r²SCAN predicts that oxygen vacancy near the HfO2/GaAs(110) interface (0.8 Å into the amorphous HfO2 from interface 1, the upper (110) face of GaAs against HfO2, at a site bonded to 1 Ga + 2 Hf) (remark: one site in one model; shallow levels aren't counted) has a stable charge with the Fermi level at the VBM of GaAs of 0.00 e and a stable charge with the Fermi level at the CBM of GaAs of -2 e.